First-principles data

Within DFT (r2SCAN), a Zn atom (bonded to 4 O; 3.65 Å from the defect) at an O vacancy holding two H (charge 0; as two H on metals; the missing O was bonded to 3 In; nearest metals In at 2.0 Å, In at 2.3 Å, In at 2.8 Å, Zn at 3.5 Å and Zn at 3.6 Å) in In-Zn-O in the amorphous phase (In:Zn at. ratio 1:5) (remark: not checked against measurements; a learned potential made the glass; with the core hole its sign may differ) is found to have an initial-state Zn 1s binding-energy shift (relative to its element's mean in the defect-free film) of 0.68 eV and an initial-state Zn 1s binding-energy shift (relative to the same atom without the defect) of 0.11 eV.
gaseous Ir(OMe)3 (name: trimethoxoiridium) was studied in binary-encounter-Bethe (BEB) theory on Hartree-Fock orbitals with an ωB97M-V threshold (remark: not checked against measurements; Hartree-Fock's electronic state may differ from DFT's), where its total electron-impact ionization cross section at 70 eV equals 17.9 Å², its total electron-impact ionization cross section at 100 eV equals 17.9 Å², its total electron-impact ionization cross section at 200 eV equals 14.9 Å², its total electron-impact ionization cross section at 500 eV equals 9.12 Å² and its total electron-impact ionization cross section at 1000 eV equals 5.61 Å².
Within HSE06 ΔSCF on r²SCAN+rVV10 geometries, a C atom (bonded to 2 H, O and C; C-O 1.46 Å, C-C 1.51 Å) of intact adsorbed Si(OEt)4 on bare amorphous InGaZnO4 (coverage 0.86 per nm²) (remark: not checked against measurements; one small patch, and a learned potential made the glass; at best metastable, as a reacted form is lower) is found to have a core-level C 1s binding-energy shift (relative to C bonded to 2 H, O and C in gaseous Si(OEt)4) of 0.45 eV.
Within ωB97X-D3(BJ), gaseous Sb(CF3)3 (name: tris(trifluoromethyl)antimony) is found to have a Hirshfeld charge on the Sb atom of 0.33 e and a Hirshfeld charge on each trifluoromethyl ligand of -0.11 e.
Within r²SCAN molecular dynamics, one impact of a neutral 35 eV Ar atom on bare monoclinic HfO2(-111) (incident along the normal, aimed at a point 0.1 Å from the highest Hf atom, on a line that passes 1.69 Å from O at the top and 0.10 Å from Hf 0.9 Å below the top, slab at 0 K, depths below the host's highest atom, negative above it) (remark: one trajectory, not a mean) is found to have a kinetic energy of the slab (at 32.7 fs) of 16.43 eV, a kinetic energy of the slab (at 40.7 fs) of 16.27 eV, a kinetic energy of the slab (at 48.3 fs) of 14.04 eV, a kinetic energy of the slab (at 55.8 fs) of 12.76 eV, a kinetic energy of the slab (at 98.2 fs) of 6.70 eV and a kinetic energy of the slab (at 181.8 fs) of 6.51 eV.
the elementary step CNC(CH2)NC* → CH2CNC* + CN* on Ru(0001) in the presence of 3.9 preadsorbed CN per nm² (1.02 nm² of surface per periodic cell) was studied in r²SCAN+rVV10//rev-vdW-DF2 (remark: not checked against measurements; the layer rearranges into a higher form than its reference, and a lower one may exist), where its reaction energy (each species adsorbed separately) equals 0.67 eV.
Within ωB97M-V//r²SCAN+rVV10, the reaction Ru(dmbd)(CO)3 → Ru(dmbd)(CO)2* + CO (Ru(dmbd)(CO)3 = tricarbonyl(2,3-dimethylbutadiene)ruthenium) at a full inhibitor layer of (dimethylamino)trimethylsilane (bound by SiMe3(NMe2) + H* → SiC3H9* + C2H7N; 2.8 per nm²), less one molecule per cell, on a-SiO2 slab with 4.1 surface OH per nm² (cell footprint 1.45 nm²) (remark: not checked against measurements; a spectator ligand has slipped on or left its metal; one patch of a glass that a learned potential made; the slab has a lower form) is found to have a reaction energy (from the separated reactants to the separated products) of 1.64 eV.
Within DFT (PBEsol), randomly located oxygen interstitial defects (O_i) in NiSi (space group No. 62) (6.2 defects per 100 lattice sites) (remark: a cell changed shape, which a film might not allow; not fully relaxed) is found to have a density of 5.89 g/cm³ and a volume change from the perfect crystal with as many sites (uncertain by 0.5 points or more) of 5.7 %.
Within hybrid DFT (HSE06), CsCl-type RhZn (remark: not checked against measurements) is found to have a product ρλ of resistivity and mean free path (constant mean free path) of 7.32 ×10⁻¹⁶ Ω m².
the gas-phase reaction CoCp(CO) + Si(NH2)(OSiH3)3 → CoH(NHSi(OSiH3)3)Cp(CO) (second reactant: a molecular model of an amino group on oxide; surface modeled: silicon oxynitride) was studied in transition-state theory with Eckart tunneling on PW6B95-D3(BJ)//ωB97X-D3(BJ) (remark: not checked against measurements; needs a change of spin, so may be far slower), where its log10 of the rate constant in cm³ molecule⁻¹ s⁻¹ (100 °C, singlet path, high-pressure limit) equals -29.3, its log10 of the rate constant in cm³ molecule⁻¹ s⁻¹ (200 °C, singlet path, high-pressure limit) equals -27.0, its log10 of the rate constant in cm³ molecule⁻¹ s⁻¹ (300 °C, singlet path, high-pressure limit) equals -25.4 and its log10 of the rate constant in cm³ molecule⁻¹ s⁻¹ (400 °C, singlet path, high-pressure limit) equals -24.3.
Within r²SCAN+rVV10, a full inhibitor layer of benzoic acid (bound by PhCOOH + OH* → C7H5O2* + H2O) on amorphous Al2O3 with 7.2 OH per nm² (1.11 nm² cell, 4.5 molecules per nm²) (remark: one patch of a glass that a learned potential made; the slab has a lower form) is found to have a diameter of the widest opening once the most weakly held molecule is removed of 3.2 Å, a fraction of the surface covered by the molecules' van der Waals spheres of 0.95, a diameter of the widest opening of 1.2 Å and a mean height of the molecules' top atoms above the surface of 5.5 Å.
Within hybrid DFT (HSE06), a complex of a N dopant on an O site and a N dopant on an O site in beta-Ga2O3 (charge +1, spin 1/2, on the O site with 3 Ga at a mean 1.87 Å and the O site with 3 Ga at a mean 1.87 Å, about C2h symmetry, nucleus: Ga with 5 O at 1.90 to 2.08 Å and 1 N at 2.30 Å, 2.3 Å from the atom with the most spin, mean of 2 alike) (remark: this charge is never the stable one; the isotropic part lacks core polarization) is found to have an isotropic ⁶⁹Ga hyperfine coupling a of 67.2 MHz and an axial ⁶⁹Ga hyperfine coupling b (A∥ = a + 2b) of 11.0 MHz.
Within rev-vdW-DF2, SiH4 adsorbed on Co(0001) (remark: some starts fell apart, so it may be short-lived) is found to have a shortest bond from adsorbate Si to surface Co of 2.23 Å, a shortest bond from adsorbate H to surface Co of 1.56 Å and a longest Si-H bond length within the adsorbate of 1.81 Å.
Within DFT (r2SCAN), a Ga atom (bonded to 4 O at 1.83 to 1.88 Å) in non-crystalline In–Ga–Zn oxide with [In]:[Ga]:[Zn] = 1:3:2 (pristine, quenched model 3) (remark: such values missed their lab check; a learned potential made the glass) is found to have a quadrupole coupling C_Q of ⁷¹Ga of 20.2 MHz and a field-gradient asymmetry η of 0.36.
BaSi2 (space group No. 191) (geometry optimized at the r²SCAN level) was studied in r²SCAN with spin–orbit coupling + Boltzmann transport with a constant mean free path (remark: the same calculation in r2SCAN missed its lab check; the lattice has imaginary phonons at 295 K in one or more functionals; so anisotropic that a polycrystal's value can lie far from the mean), where its apparent carrier density from the size of the mean Hall coefficient at 295 K equals 12.2 ×10²² cm⁻³ and its Hall mobility at 295 K per nm of mean free path equals 0.414 cm²/(V s).
A Zr dopant on a Mo site in 2H-MoS2 (space group No. 194) was studied in r²SCAN+rVV10, where its Bader charge of the Zr atom (defect charge 0) equals 1.89 e, its Bader charge of the Zr atom (defect charge -1) equals 1.87 e and its Bader charge of the Zr atom (defect charge -2) equals 1.84 e.
MoOCl2* dissociation to MoOCl* + Cl* at the (321) surface of molybdenum was studied in harmonic transition-state theory on r²SCAN+rVV10//rev-vdW-DF2 (remark: the same calculation in rev-vdW-DF2 missed its lab check on barriers; no saddle, as the path falls straight to the products), where its log10 of the forward rate constant in s⁻¹ (200 °C) equals 13.0, its log10 of the forward rate constant in s⁻¹ (300 °C) equals 12.9, its log10 of the forward rate constant in s⁻¹ (400 °C) equals 12.9 and its log10 of the backward rate constant in s⁻¹ (300 °C, per site at unit coverages) equals 6.5.
Within CCSD(T)//ωB97X-D3(BJ), the gas-phase dissociative ionization e⁻ + V(SH) → V + SH⁺ + 2 e⁻ (remark: not checked against measurements; a ground state's spin is unsure) is found to have a thermochemical threshold energy at 0 K of 13.40 eV.
Within rev-vdW-DF2, Ru_Si in CoSi2(111) (Si-terminated, top-plane site) (off-site relaxation of Ru) is found to have a height of Ru above the clean surface's top atoms of -2.18 Å, a displacement of Ru from the lattice site of 2.18 Å, a distance from Ru to the nearest Si of 2.44 Å, a distance from Ru to the nearest Co of 2.64 Å, a Bader charge of Ru of -0.73 e and a largest displacement of a host atom of 0.31 Å.
Within HSE06-D3(BJ)//r²SCAN+rVV10, the reaction GeCl4(g) → GeCl3* + Cl* (dissociative adsorption; GeCl3 goes to the Ge atom and Cl to the Si atom) at the two atoms of one dimer (bare Si and bare Ge) on otherwise H-covered Si(001)-2×1 (2.36 nm² cell) (remark: r2SCAN+rVV10 missed its lab check on barriers) is found to have an activation barrier (from the adsorbed state) of 0.12 eV, a transition-state energy (relative to the separated reactants) of -0.46 eV, a reverse barrier of 2.83 eV and an overall barrier (largest rise from any state to a later one) of 0.12 eV.
Within RPBE//rev-vdW-DF2, the Mo/Si-terminated tetragonal MoSi2(110) surface with an adsorbed SiH layer (1.25 nm² of surface per periodic cell) (remark: not checked against measurements; at best metastable in rev-vdW-DF2) is found to have a mean formation energy per adsorbate (11.2 per nm², against SiH4(g) and H2(g)) of -0.20 eV.
Fe_1 on Cu(111) was studied in RPBE (remark: the same calculation in r2SCAN+rVV10 missed its lab check on barriers), where its hopping diffusion barrier in the easiest direction equals 0.050 eV.
The reaction Li* + F* + Al(CH3)3(g) → Li(CH3)* + AlF(CH3)2(g) at a top Li atom (originally bonded to 5 F) on LiF(100) (1.18 nm² cell) was studied in rev-vdW-DF2//r²SCAN+rVV10 (remark: not checked against measurements), where its reaction energy of the ligand's uptake equals 1.48 eV.
N at an interstitial site in 4H-SiC (total magnetic moment 1 μB for q = 0 and 0 μB for q = -1, metastable configuration at q = 0) was studied in hybrid DFT (HSE06) (remark: such values missed their lab check), where its relaxation energy (charge 0, from the geometry of charge -1) equals 1.09 eV, its Huang Rhys factor (charge 0, from the geometry of charge -1) equals 23, its effective phonon energy (charge 0, along the 0/-1 configuration coordinate) equals 45 meV, its relaxation energy (charge -1, from the geometry of charge 0) equals 1.42 eV, its Huang Rhys factor (charge -1, from the geometry of charge 0) equals 23 and its effective phonon energy (charge -1, along the 0/-1 configuration coordinate) equals 60 meV.
Within r²SCAN+rVV10, SiHCl3 on clean Ir(111) (molecularly adsorbed at 0.98 per nm²) (remark: this method missed its lab check; partly dissociated, with a bond stretched by over 18%; at best metastable, as a reacted form is lower in r2SCAN+rVV10) is found to have an adsorption energy (negative if bound) of -1.57 eV.
the decomposition of adsorbed CNH2 to adsorbed NH2 and adsorbed atomic carbon over the Mo/N-terminated (001) surface of β-Mo2N was studied in r²SCAN+rVV10//rev-vdW-DF2 (remark: not checked against measurements), where its reaction energy (each species adsorbed separately) equals -0.96 eV.
Within PBEsol ΔSCF on r²SCAN geometries, O on F's site next to a vacancy of F in CaF2 (space group Fm-3m) (charge 0, atom: F with 4 Ca at 2.31 to 2.51 Å, 2.5 Å from the defect) (remark: such values missed their lab check, which had only other elements) is found to have a core-level F 1s binding-energy shift (relative to the perfect crystal) of 0.24 eV.
Within RPBE, Cu on Si's site in WSi2 (space group I4/mmm) (remark: not checked against measurements) is found to have a formation energy relative to that of Cu's most stable site (extreme W-rich limit, where a native defect costs no energy) of 0.00 eV, a formation energy relative to that of Cu's most stable site (extreme Si-rich limit, where a native defect costs no energy) of 1.99 eV and a formation energy relative to that of Cu's most stable site (chemical potentials midway between their two extremes) of 0.00 eV.
Within transition-state theory on optB88-vdW//r²SCAN+rVV10 (no better than guessing on published processes), the initial uptake of tetrakis(tert-butoxo)hafnium after the inhibitor acetic acid (100 Pa; a layer with a one-molecule gap in each cell wherever it stays) on bare W(110) versus amorphous Si3N4 with 4.3 NH2 and 4.3 NH per nm² (precursor at 10 Pa) (remark: r2SCAN+rVV10 missed its lab check on sticking probabilities; first steps on ideal surfaces, not a film's selectivity; one patch of a glass that a learned potential made; the slab has a lower form; this approach missed its lab check on selectivity; uptake on W(110) is rough) is found to have a log10 of the uptake rate on W(110) over that on Si3N4 (150 °C) of -19.4, a log10 of the uptake rate on W(110) over that on Si3N4 (250 °C) of -15.7 and a log10 of the uptake rate on W(110) over that on Si3N4 (350 °C) of -13.0.
Within LAK on r²SCAN geometries, a hydroxyl's O at interstitial H (charge -1; with two electrons trapped on metals) in amorphous In-Ga-Zn oxide (In:Ga:Zn = 3:1:1) (remark: such values missed their lab check; a learned potential made the glass; most sites may ionize in a larger cell; most sites include a lasting rearrangement of the glass; most sites are probably less stable than at charge +1) is found to have a size of the quadrupole coupling C_Q of ¹⁷O (mean over 15 sites) of 6.18 MHz, a size of the quadrupole coupling C_Q of ¹⁷O (lowest of 15 sites) of 3.16 MHz, a size of the quadrupole coupling C_Q of ¹⁷O (highest of 15 sites) of 7.18 MHz, a scatter (1σ) of the size of the quadrupole coupling C_Q of ¹⁷O (over 15 sites) of 1.09 MHz, a size of the quadrupole coupling C_Q of ¹⁷O (mean over the 5 sites where it's bonded to 2 In) of 6.63 MHz and a size of the quadrupole coupling C_Q of ¹⁷O (mean over the 3 sites where it's bonded to 2 In and 1 Zn) of 5.28 MHz.
the asymmetric 21.8° grain boundary (1 -5 3)/(1 -17 5) (Σ21) in fcc Rh was studied in DFT (r2SCAN) (remark: not checked against measurements), where its grain boundary energy equals 1.39 J/m².
the reaction Ta(CH3NCH2)(N(CH3)2)* → Ta(N(CH3)2)* + CH3NCH2* on Al-terminated Al3Ta(110) was studied in rev-vdW-DF2 (remark: this method missed its lab check; a much lower path may exist), where its activation barrier from the adsorbed reactant equals 1.94 eV.